First-principles data

According to SevenNet-0 (machine-learned potential), tetragonal Re3Ta [P4/nmm, tetragonal] has a polycrystalline shear modulus in the Voigt-Reuss-Hill approximation of 19.72 GPa, a VRH-averaged elastic modulus E of 57.93 GPa, an elastic constant C11 of 316.2 GPa, an elastic constant C12 of 301.3 GPa, an elastic constant C13 of 302.7 GPa and an elastic constant C33 of 320.5 GPa.